Calculated properties

1. HCOOH(ads) → CHOH(ads) + O(ads) on Ir(111) at a CO precoverage of 7.8 nm⁻², periodic surface cell of 1.03 square nanometres: RPBE//rev-vdW-DF2 (remark: the layer rearranges into a higher form than its reference, and a lower one may exist; the barrier may be too high, as the path starts above the reactants' lowest state) E_TS − E(separately adsorbed products) 0.83 eV
2. the reaction Si2H6* → SiH3SiH2* + H* on Ru(10-15) precovered with 5.9 Si per nm², 1.35 nm² cell: r2SCAN+rVV10//rev-vdW-DF2 (remark: the same calculation in rev-vdW-DF2 missed its lab check on clean surfaces' barriers; an adsorbate has partly split) E_TS − E(separately adsorbed products) 1.24 eV